| Formula | Space group | Functional | Result |
|---|---|---|---|
| CsCl-type TmCd | #221 | DFT-r2SCAN | plasma energy 4.8 eV; root mean square Fermi speed 0.58 ×10⁶ m/s; coupling weighted logarithmic mean phonon energy 9.6 meV; coupling weighted root mean square phonon energy 11 meV; lambda times mean square phonon energy 42 meV²; phonon energy below which half of lambda lies 11 meV |
| Nd-Pd-Ga compound NdPdGa | #62 | DFT-r2SCAN | plasma energy 3.3 eV; root mean square Fermi speed 0.38 ×10⁶ m/s; states of both spins at Fermi level 0.60 per eV per atom; electron phonon coupling lambda 0.65; transport electron phonon coupling 0.66; phonon energy below which half of the transport coupling lies 9.4 meV |
| CrB-type NbB | Cmcm | DFT-r2SCAN | plasma energy 4.9 eV; root mean square Fermi speed 0.68 ×10⁶ m/s; coupling weighted logarithmic mean phonon energy 35 meV; coupling weighted root mean square phonon energy 43 meV; lambda times mean square phonon energy 480 meV²; phonon energy below which half of lambda lies 30 meV |
| CaNi4As3 | P4/mmm | DFT-r2SCAN | plasma energy (a) 4.8 eV; plasma energy (c) 3.8 eV |